First-principles data

A surface Hf atom (bonded to 6 O, and to F of the adsorbate; 1.5 Å below the adsorbate-free surface's top heavy atom) beside reacted SiMe3F (split into C3H9Si (on O) and F (on Hf)) on hydroxylated monoclinic HfO2(-111), with 2.3 terminal OH and 2.3 bridging OH per nm² (coverage 0.76 per nm²) was studied in PBEsol ΔSCF on r2SCAN+rVV10 geometries (remark: its lab check passed, but had no case like this; other products may be lower; less sure for a transition metal in a compound), where its Hf 4f7/2 binding energy shift relative to the substrate peak equals 0.12 eV.